DFT results

Crystal	System	Theory	Remark	Result
amorphous Ga-Zn oxide (Ga:Zn = 5:1)	H atom (neighbours Ga at 1.52 Å (which has 3 O); nearest O at 2.62 and 2.70 Å) at an O vacancy holding one H (charge 0; as H on metal; the missing O was bonded to 3 Ga; nearest metals Ga at 1.5 Å, Ga at 2.9 Å, Ga at 3.1 Å, Ga at 3.2 Å and Ga at 3.3 Å)	HSE06 on r²SCAN geometries	not checked against measurements; a learned potential made the glass; this form is never the stable one in HSE06	¹H isotropic hyperfine coupling constant 1.0 MHz; ¹H HFCC (smallest-magnitude principal component) -0.2 MHz; intermediate-magnitude principal value of the ¹H hyperfine tensor 0.5 MHz; ¹H hyperfine coupling tensor principal component (largest in magnitude) 2.9 MHz
amorphous In-Ga-Zn oxide (In:Ga:Zn = 2:3:1)	H atom (neighbours Zn at 1.73 Å (which has 4 O), In at 1.84 Å (5 O); nearest O at 2.42 and 2.50 Å) at an O vacancy with one H 2.3 Å away (charge 0; as H on metal; the missing O was bonded to 2 In and 1 Ga; the metals nearest to the vacant site are Ga at 1.6 Å, In at 1.9 Å, In at 3.3 Å, In at 3.4 Å and Ga at 3.6 Å)	HSE06 on r²SCAN geometries	not checked against measurements; a learned potential made the glass; this form is never the stable one in HSE06	¹H isotropic hyperfine coupling constant 32.6 MHz; ¹H HFCC (smallest-magnitude principal component) 29.5 MHz; intermediate-magnitude principal value of the ¹H hyperfine tensor 30.4 MHz; ¹H hyperfine coupling tensor principal component (largest in magnitude) 37.9 MHz
amorphous InGaZnO4 with a low mass density of 4.75 g cm⁻³	H atom (neighbours Zn at 1.75 Å (which has 3 O), In at 1.98 Å (4 O), In at 2.02 Å (4 O); nearest O at 2.55 and 2.61 Å) at an O vacancy holding one H (charge 0; as H on metal; the missing O was bonded to 3 In; nearest metals In at 1.8 Å, In at 2.0 Å, In at 2.2 Å, Zn at 3.1 Å and Zn at 3.3 Å)	LAK on r²SCAN geometries	not checked against measurements; a learned potential made the glass; it may ionize in a larger cell; this form is never the stable one in HSE06	¹H isotropic hyperfine coupling constant 148 MHz; ¹H HFCC (smallest-magnitude principal component) 143 MHz; intermediate-magnitude principal value of the ¹H hyperfine tensor 144 MHz; ¹H hyperfine coupling tensor principal component (largest in magnitude) 158 MHz
a-In-Ga-O (cation ratio In:Ga = 1:2)	H that isn't a hydroxyl's at an O vacancy holding one H (charge 0; with one electron trapped on metals)	DFT (r2SCAN)	not checked against measurements; a learned potential made the glass; such forms are almost never the stable ones; some sites may ionize in a larger cell; some sites have a separate and much higher structure than the next lower charge's	isotropic ¹H hfcc, average of the 8 sites where it's bound to 1 In and 1 Ga 52 MHz
amorphous In-Ga-Zn-O (In:Ga:Zn = 2:1:2)	H atom (neighbours Ga at 1.59 Å (which has 3 O), Zn at 1.76 Å (3 O); nearest O at 2.61 and 2.67 Å) at an O vacancy with one H 3.3 Å away (charge 0; as H on metal; the missing O was bonded to 1 In, 1 Ga and 1 Zn; the metals nearest to the vacant site are In at 1.7 Å, Zn at 2.1 Å, In at 2.2 Å, Ga at 3.4 Å and In at 3.5 Å)	HSE06 on r²SCAN geometries	not checked against measurements; a learned potential made the glass; this form is never the stable one in HSE06	¹H isotropic hyperfine coupling constant 2.6 MHz; ¹H HFCC (smallest-magnitude principal component) 1.4 MHz; intermediate-magnitude principal value of the ¹H hyperfine tensor 1.7 MHz; ¹H hyperfine coupling tensor principal component (largest in magnitude) 4.8 MHz